Simulation summary

| crystal | symmetry | case | method | remark | result |
|---|---|---|---|---|---|
| ordered In₀.₄Al₀.₆P₀.₈Sb₀.₂ | Cm | neutral interstitial phosphorus, 30-atom simulation cell | GGA-PBEsol | - | total spin moment per cell 0.946 μ_B; highest spin magnetic moment among all atomic sites 0.173 μ_B |
| TaRh2Al | I4/mmm | (100) surface, 6.1 Å film | r²SCAN | - | γ_surf 2.5 J/m^2 |
| NaAcTe₂(112̄0) | R3̄m | film 7.1 angstroms in thickness | r²SCAN | - | calculated smallest valence-to-conduction band gap at the same k-point 1.428 eV |
| ordered Sr₀.₅Ca₀.₅ZnSi | P3̄m1 | - | GGA-PBEsol | - | N(E) within ~0.2 eV of EF 0.245 states/eV per atom; Hill-averaged shear modulus GH 43.95 GPa; VRH Young's modulus 104.9 GPa; stiffness matrix element C11 150.1 GPa; stiffness matrix element C12 26.54 GPa; stiffness matrix element C13 33.15 GPa |
| Ti3N | R-3c | Sn substituting for Ti, 1 in 24 | r²SCAN | - | N(E) within ~0.4 eV of EF 0.698 states/eV per atom |
| BaCu₂Si(101̄0) | P6₃/mmc | film 10.7 angstroms in thickness | optB88-vdW | - | N(E) within ~0.2 eV of EF 0.413 states/eV per atom |
| Pt₄Ni₃Pd₃Cu₂ | I4/mmm | - | GGA-PBEsol | doubtful | total magnetic moment per atom 0.3 Bohr magnetons per atom |
| MgIn₂SeSTe₂ | P1 | - | r²SCAN+D4 | doubtful: it includes the strain energy of another functional's geometry | enthalpy of mixing ΔH_mix from the C2 end members MgIn₂Se₂Te₂ and MgIn₂S₂Te₂ 0.352 meV atom⁻¹ |